Calculated properties

DFT (PBEsol) run on (11-20) BaSi2 surface (P6/mmm, no. 191), 8.2 Å thick film finished: surface energy = 0.51 J/m2